triclinic BiCs3O4 (space group P-1) by DFT (r2SCAN) → average Bader charge of Cs 0.84 e, average Bader charge of Bi 2.35 e, average Bader charge of O -1.22 e
rhombohedral Ir8La3Sr (space group R3m) by DFT (r2SCAN) → average Bader charge of Sr 1.31 e, average Bader charge of La 1.51 e, average Bader charge of Ir -0.73 e